First-principles data

We ran r2SCAN-D4//PBE0-D3(BJ) on the gas-phase reaction Nb(OiPr)5 → NbH(OiPr)4 + Me2CO (remark: not checked against measurements; the saddle lies below the separated products) and found that its activation enthalpy at 298 K (one step) is 148.0 kJ/mol. When [VO₂Cl₂(OH)]2− in water (trigonal bipyramidal, singlet) is calculated with ωB97M-V/SMD//B3LYP-D4 with no outer waters, the lowest Wiberg bond order from V to Cl is 0.40, the highest Wiberg bond order from V to Cl is 0.49, the Wiberg bond order from V to oxo is 1.76 and the Wiberg bond order from V to hydroxide is 0.60.